{"compound": "Ta₆PdC₅", "space_group": "P6₃/mmc, #194", "method": "DFT (r2SCAN)", "B0 [GPa]": 295}
{"compound": "molybdenum monoxide (MoO)", "space_group": "P-4m2, #115", "method": "r²SCAN+U", "B0 [GPa]": 164}